| crystal | space group | theory | result |
|---|---|---|---|
| NbCrNi6 | Pmm2 | r²SCAN | elastic tensor component C<sub>11</sub> 379 GPa; elastic tensor component C<sub>12</sub> 129 GPa; elastic tensor component C<sub>13</sub> 137 GPa; elastic tensor component C<sub>22</sub> 348 GPa; elastic tensor component C<sub>23</sub> 151 GPa; elastic tensor component C<sub>33</sub> 345 GPa |
| orthorhombic NbCuZnGa | Pmmm | r²SCAN | per-atom electron population of the occupied Ga(4s) states 1.2; centroid of the occupied Ga 4s PDOS (E<sub>F</sub> = 0) -6.84 eV; per-atom electron population of the occupied Ga(4p) states 2.6; centroid of the occupied Ga 4p PDOS (E<sub>F</sub> = 0) -3.33 eV |